DFT results

[DFT (PBEsol)] CoPd (P-3m1), 2 + 2 superlattice: net magnetic moment μ = 1.05 μB/atom; vs expt.: CoPd (phase not stated): saturation moment per atom 1.16 μB